Calculated properties

Crystal, Space group, Functional, CIE 1976 lightness, Color coordinate a*, Colour coordinate b*, C*
YCu3Pd4O12, Im-3, r2SCAN+U, 69, -2, -3, 4
monoclinic Sr₂Pd₃Ga₂, C2/m, DFT (r2SCAN), 75, 4, 9, 10
YIn2Sn, I-4m2, DFT (r2SCAN), 88, -2, 1, 2
orthorhombic SrMg₅In₇, Imm2, DFT (r2SCAN), 90, -1, -2, 2
hexagonal ScAuGe, P-62m, DFT (r2SCAN), 76, 0.00, -1, 1
orthorhombic LaAu₂Sb, Pmmn, DFT (r2SCAN), 77, -1, 6, 6
tetragonal MgIn₄Sn₄, I4/mmm, DFT (r2SCAN), 94, 0.00, -1, 1
monoclinic Ni₄BP, C2/c, DFT (r2SCAN), 77, 1, 6, 6